Computed values

When a surface O atom (bonded to H and Si, and to V of the adsorbate; donating an H bond to O; 0.1 Å below the adsorbate-free surface's top heavy atom) beside the adsorbed product of the step O-H* + VCl4 → O-VCl3* + HCl on OH-terminated α-cristobalite SiO2(101) bearing 4.9 single Si–OH groups per square nanometer (coverage 0.61 per nm²) is calculated with r2SCAN ΔSCF on r2SCAN+rVV10 geometries (remark: its lab check passed, but had no case like this; the product may have lower forms), the O 1s core ionization energy (relative to the vacuum level of the surface with no adsorbate, calibrated using one experimental peak) is 538.99 eV, the ΔBE(O 1s) vs. the substrate peak is 1.02 eV, the O 1s BE shift from the substrate line (initial-state part only) is 0.97 eV and the final-state component of the O 1s CLS (referenced to the substrate line) is 0.05 eV.
We ran r2SCAN ΔSCF on r2SCAN+rVV10 geometries on a surface Ti atom (bonded to 7 Si, and to O of the adsorbate; 0.1 Å below the adsorbate-free surface's top heavy atom) beside reacted W(CO)6 (split into C6O5W (on Si and Ti) and O (on Si and Ti)) on clean (001) face of TiSi2 in the C54 structure (coverage 0.64 per nm²) (remark: its lab check passed, but had no case like this; the thin slab distorts; the surface is metastable, as it has a lower form; other products may be lower) and found that its ΔBE(Ti 2p3/2) vs. the substrate peak is 0.47 eV, its Ti 2p3/2 BE shift from the substrate line (initial-state part only) is 0.80 eV and its final-state component of the Ti 2p3/2 CLS (referenced to the substrate line) is -0.33 eV.
When an ordered monolayer of the amine C18H39N (R-NH2 → RNH2*, R = octadecyl) on clean Ta(110) single-crystal surface (3.72 molecules per nm², 2 per cell) is calculated with BEEF-vdW on rev-vdW-DF2 geometries (remark: not checked against measurements), the grafting energy per molecule from the vapour onto the ungrafted surface (favourable when negative) is -1.91 eV and the WF of the uncoated surface is 5.01 eV.
We ran r2SCAN+rVV10 on ZrO2 in the tetragonal P42/nmc structure with La replacing 6.25% of the cations, charge-balanced by vacancies on 1.56% of the O sites (clamped to the polar phase's (111) plane at -3% biaxial strain, in its own lowest orientation, one quasi-random Zr30La2O63 cell) (remark: the tetragonal cell is distorted, and is tetragonal only on average) and found that its average Bader charge per La atom is 2.15 e.
We ran RPBE//r2SCAN+rVV10 on the etch step *InCl + HCl(g) → *InCl-Cl + H (on 1 As) (HCl splitting its H-Cl bond; once the site has reacted with 1 HCl) on bare In0.5Ga0.5As(110) (1.46 nm² cell) (remark: not checked against measurements; a higher saddle may lie on the way; other bonds change too; the alloy is an ordered stand-in; the product isn't quite the equation's; the saddle covers only a later part of the step; the saddle covers only part of the step) and found that its reverse barrier is 0.55 eV.
We ran rev-vdW-DF2 on the dissociation of adsorbed RhCl3 into adsorbed RhCl2 and Cl on CH3-precovered Al/Rh-terminated RhAl(110) (7.9 CH3/nm²) (1.01 nm² cell) (remark: this method missed its lab check on clean surfaces' barriers; any barrier to entering the layer is left out) and found that its apparent activation barrier, referenced to the gas-phase reactant is -1.51 eV.
We ran r2SCAN on HSE06 geometries on Zr-site vanadium in monoclinic ZrO2 (P2_1/c, #14) (charge -2, spin 3/2, about C1 symmetry, nucleus: O with 3 Zr at 2.08 to 2.15 Å, 2.71 Å from the atom with the most spin) (remark: in a test radical the isotropic part was over 25% off the all-electron value) and found that its ¹⁷O Fermi contact term is -7.66 MHz and its anisotropic part b of the ¹⁷O hyperfine interaction (A∥ = a_iso + 2b) is -1.03 MHz.
We ran DFT (r2SCAN) on an O atom (bonded to 1 In and 3 Zn; 3.19 Å from the defect) at an O vacancy holding one H (charge +1; as H on metal; the missing O was bonded to 3 In and 1 Zn; nearest metals Zn at 1.8 Å, In at 2.2 Å, In at 2.3 Å, In at 2.8 Å and In at 2.9 Å) in amorphous InZnO_x (In/Zn = 1/1) (remark: such values missed their lab check; a learned potential made the glass) and found that its ¹⁷O quadrupolar coupling constant C_Q is -1.21 MHz and its electric-field-gradient (EFG) asymmetry η is 0.39.
When the Hf(CH3O)4···NH2 pre-reaction complex for gas-phase abstraction leading to Hf(CH3O)3(HCHO) + NH3 (doublet) is calculated with ωB97X-D3(BJ), the C-H bond length (bond that breaks during the reaction) is 1.11 Å, the MBO(C–H) for the bond broken during the reaction is 0.97, the d(N–H) for the bond formed by the reaction is 4.27 Å and the Mayer bond order (MBO) of the N–H bond created during the reaction is 0.00.
We ran DD-r2SCAN on N on O's site next to Sc on Hf's site in HfZrO4 (Pc) (an ordered alloy, in its lowest form at each charge) (remark: its two charges lie on unlike sites or axes; not checked against measurements) and found that its (+1/0) thermodynamic transition level above the valence band edge is 2.50 eV, its pressure coefficient of ε(+1/0) − E_V is -2 meV/GPa and its pressure coefficient of E_C − ε(+1/0) is 15 meV/GPa.
We ran r2SCAN+rVV10 on a 5-atom Zn cluster on 4H-SiC(0001), with one H on each top Si atom (lowest form found, unreacted with the surface) (remark: this method missed its lab check; a larger cell may hold a lower, longer shape) and found that its cluster binding energy per atom vs. separated adatoms on the surface (positive = bound) is 0.35 eV, its reaction energy for cluster(N) → cluster(N−1) + isolated adatom, all adsorbed is 0.36 eV, its excess energy per atom relative to the bulk metal is 1.24 eV, its binding energy per atom relative to free atoms (positive = bound) is 0.44 eV and its energy to split into supported clusters of 3 and 2 atoms is 0.98 eV.
When the reaction Ga-O + HBr → Ga-Br + H-O of one molecule with one Ga-O bond in amorphous Ga2O3 (at one 2.01 Å bond picked as typical, with the attacked Ga bonded to 6 O, and the leaving O to 3 Ga at angles of 112° and 136° to the bond) is calculated with rev-vdW-DF2 on r2SCAN+rVV10 geometries (remark: the same calculation in r2SCAN+rVV10 missed its lab check on reaction energies; a learned potential made the glass; other bonds change too; the search is unsure in glasses with a metal; the molecule falls apart with no barrier; includes a lasting rearrangement of the glass), the energy change on reaction, starting from the free gas and the gas-free glass (negative when favoured) is 2.06 eV.
We ran optB88-vdW//rev-vdW-DF2 on C2H5 adsorbed on Ir(111) precovered with 1.9 (MeCp) per nm² (1.61 nm² cell) (remark: the same calculation in rev-vdW-DF2 missed its lab check on clean surfaces; the clean surface's cell may differ in width) and found that its change in adsorption energy relative to the clean surface (positive = weaker binding) is 0.01 eV.
We ran optB88-vdW//rev-vdW-DF2 on the reaction Ru(dmbd)(CO)3* → Ru(CO)3* + dmbd* on Ru(10-15) precovered with 5.9 O per nm² (1.69 nm² cell, dmbd: 2,3-dimethylbutadiene) (remark: the same calculation in rev-vdW-DF2 missed its lab check on clean surfaces' barriers; the layer rearranges into a higher form than its reference, and a lower one may exist; the search may have missed a lower arrangement of the layer; a lower path, on which other bonds change too, may exist; DFT didn't follow the whole path) and found that its activation energy from the adsorbed reactant is 1.00 eV and its apparent activation barrier, referenced to the gas-phase reactant is -2.13 eV.
We ran ωB97X-D3(BJ) on the transition state for the gas-phase protolysis reaction SiH(CH3)3 + H2 → SiH2(CH3)2 + CH4 (singlet path) and found that its forming H–C bond length is 1.35 Å and its forming-bond H-C Mayer BO is 0.38.
When the reaction AlI3* → AlI2* + I* on Al-terminated θ-CuAl2(001) precovered with 2.2 Me-amd per nm² (1.83 nm² cell, Me-amd: N,N'-dimethylacetamidinate) is calculated with r2SCAN+rVV10//rev-vdW-DF2 (remark: the same calculation in rev-vdW-DF2 missed its lab check on clean surfaces' barriers; the layer has a lower arrangement that the search missed; the layer rearranges into a higher form than its reference, and a lower one may exist), the apparent activation barrier, referenced to the gas-phase reactant is -2.21 eV.
We ran r2SCAN+rVV10 on a free-standing (-111) film of 6 cation layers cut from monoclinic (P21/c) HfO2 (with 2 H2O taken up on each face per 44 Å² cell) (remark: not checked against measurements) and found that its total energy referenced to the bulk monoclinic (P21/c) crystal and isolated H2O molecules at T = 0 K is 79.8 meV per cation.
We ran HSE06 on r2SCAN geometries on GaAlAs2 (P-4m2) with Cd on 12.5% of the Al sites (1.4×10²¹ cm⁻³) (ordered alloy, periodic array of neutral dopants, at the undoped r2SCAN lattice, no spin-orbit coupling) (remark: this method missed its lab check; the mass is rough, as the band is strongly mixed) and found that its hole optical effective mass is 0.509 m_0 and its unscreened plasma frequency is 1.93 eV.
We ran hybrid DFT (HSE06) on Ti on Si's site near the interface of pseudomorphic Si0.75Ge0.25 on Si(001) (2.0 Å into the Si from interface 1, at a site bonded to 4 Si) (remark: one site in one model) and found that its defect level above the Si0.75Ge0.25 VBM for a change of charge from -1 to 0 with atoms frozen in the initial-state geometry is 0.62 eV, its reorganization energy in the final charge state, q = -1 → 0 is 0.03 eV and its mass-weighted distortion ΔQ (0/-1) is 0.6 amu^½ Å.
When MoSi2 (molybdenum silicide) (P6_222, #180) (C40 structure, in shear on (11-21) along [1-100], other stresses relaxed) is calculated with DFT (PBEsol) (remark: the same calculation in r2SCAN missed its lab check; treated as a metal, though r2SCAN gives it a small gap), the ideal shear strength τ_max (first peak of true stress vs. strain) is 23.5 GPa.
We ran transition-state theory on r2SCAN+rVV10 on the etch step (*N)2(*NH)Sn(NH2) + HF(g) + H2O(g) → (*N)2(*NH)SnF + H2O(g) + NH3(g) (HF replacing NH2, with H2O as the proton's relay; Sn in place of the reacting Si atom) on (0001) surface of β-Si3N4 terminated by NH2 (6.0 nm⁻²) and NH (6.0 nm⁻²) (1.50 nm² cell) (remark: this method missed its lab check on barriers; a proton is already shared or passed in the adsorbed state; the products lie above the transition state) and found that its log10 k (k in s⁻¹, reaction from the adsorbed state, 25 °C) is 7.0, its log10 k (k in s⁻¹, reaction from the adsorbed state, 250 °C) is 9.4 and its log10 k (k in s⁻¹, reaction from the adsorbed state, 600 °C) is 10.6.
When an antiparallel bilayer of H-WTe2 on ZrS2 in AbC BaB stacking (sites lettered from the bottom, anions in capitals, strained to a common lattice) is calculated with optB86b-vdW (remark: not checked against measurements; rough, as the gap is nearly or fully closed; sensitive to the choice of valence shells), the energy relative to AbC AcA stacking is 34.39 meV per unit cell and the spacing of the atomic planes bounding the van der Waals gap is 3.289 Å.
When the gas-phase dissociative electron attachment e⁻ + AsMe2(SiMe3) → AsMe(SiMe3)⁻ + CH3 is calculated with PBE0-D3(BJ)//ωB97X-D3(BJ) (remark: not checked against measurements), the thermodynamic threshold energy at 0 K is 1.43 eV.
We ran DFT (r2SCAN) on an O atom (bonded to 1 In, 1 Ga and 1 Zn; 3.06 Å from the defect) at an O vacancy with one H 3.5 Å away (charge -1; as H on metal; the missing O was bonded to 3 In and 1 Ga; the metals nearest to the vacant site are In at 1.6 Å, In at 1.8 Å, In at 2.2 Å, Zn at 3.5 Å and Ga at 3.6 Å) in amorphous-phase InGaZnO4 (remark: such values missed their lab check; a learned potential made the glass; metals trap two of the electrons, and in HSE06 such forms are almost never as stable as charge +1; the sign means little, as η is near 1) and found that its ¹⁷O quadrupolar coupling constant C_Q is 4.82 MHz and its electric-field-gradient (EFG) asymmetry η is 0.96.
We ran HSE06 on r2SCAN+rVV10 geometries on tetragonal P42/nmc Hf0.5Zr0.5O2 with Sc and W substituting 6.25% and 3.12% of the cations, respectively (stress-free, one quasi-random Zr15Hf14Sc2WO64 cell) (remark: not checked against measurements) and found that its theoretical E_gap (counting any defect levels) is 4.29 eV.
When a C atom (bonded to 3 H and Si; one of 2 alike) of intact adsorbed SiMe2(NMe2)2 on uncovered (100) face of copper (coverage 0.99 per nm²) is calculated with PBEsol ΔSCF on r2SCAN+rVV10 geometries (remark: not checked against measurements; the hole is probably overscreened in this small cell), the E_B(C 1s) + Φ(adsorbate-free surface) − E_B(C 1s, C bonded to 3 H and Si in SiMe2(NMe2)2 gas) is -0.17 eV.
We ran RPBE on r2SCAN+rVV10 geometries on a shorted capacitor of polar (Pca21) ZrO2 (111) between Ru(0001) electrodes (6 cation planes thick, hcp Ru strained to fit the film, abrupt single-domain model, polarization counted from cubic fluorite, with 1/2 O removed and 1/2 N added for each outermost cation at its top interface, polarized away from the top interface) (remark: not checked against measurements) and found that its out-of-plane electric field E_film (negative if opposed to the polarization P) is 1.9 MV/cm.
When the In-Ni pair (In(Si)–Ni(i)) in diamond cubic Si (net spin 1 μB at charge 0 and 0 μB at charge -1, in a metastable form at charge 0) is calculated with HISS (remark: the carrier changes its orbital on the way; one vibration describes it poorly; from an extrapolated curve; such barriers missed their lab check, and real ones can be far lower), the classical h⁺ capture barrier (CCD curve crossing, q_initial = -1) is 0.01 eV.
We ran harmonic transition-state theory on RPBE//rev-vdW-DF2 on CH3OH(ads) → CH3O(ads) + H(ads) on acetylacetonate-covered Rh(111) (1.9 ligands/nm²) (1.57 nm² cell, acac: acetylacetonate) (remark: the barrier may be too high, as the path starts above the reactants' lowest state; any barrier to entering the layer is left out) and found that its log10 of the reactive uptake coefficient at 300 °C, excluding site blocking by the layer is -12.8.
We ran HSE06 on r2SCAN geometries on an O atom (bonded to 1 In, 2 Ga and 1 Zn; 3.63 Å from the defect) at an O vacancy (charge +2; the missing O was bonded to 1 In, 1 Ga and 1 Zn; nearest metals Zn at 2.3 Å, In at 2.4 Å, Ga at 2.6 Å, In at 3.0 Å and In at 3.2 Å) in amorphous mixed oxide of indium, gallium and zinc in the atomic proportions 2:3:1 (remark: such values missed their lab check; a learned potential made the glass; includes a lasting rearrangement of the glass) and found that its ¹⁷O quadrupolar coupling constant C_Q is 3.89 MHz.
We ran PBEsol ΔSCF on r2SCAN+rVV10 geometries on a Sn atom (in C7H19N2Sn; bonded to 2 N and C, and to 2 O of the surface) of the adsorbed product of the step O-H* + Sn(iPr)(NMe2)3 → O-Sn(iPr)(NMe2)2* + HNMe2 on hydroxylated wurtzite ZnO(0001), with 5.6 bridging OH per nm² (coverage 0.92 per nm²) (remark: its lab check passed, but had no case like this; the slab has an unscreened polarization field; the slab's own field lowers the top's lines by roughly 0.2 eV against the substrate's; its calibration, in a metal, may not carry over; the product may have lower forms) and found that its Sn 3d5/2 core ionization energy (relative to the vacuum level of the surface with no adsorbate, calibrated using one experimental peak) is 489.29 eV.
We ran r2SCAN on HSE06 geometries on Si on La's site next to Sr on La's site in hexagonal La2O3 (P-3m1) (charge +1, spin 1/2, about C1 symmetry, nucleus: La with 7 O at 2.35 to 2.70 Å, 2.7 Å from the atom with the most spin) (remark: a lower, rearranged state exists) and found that its net unpaired spin inside the atomic Voronoi polyhedron is -0.005 electrons.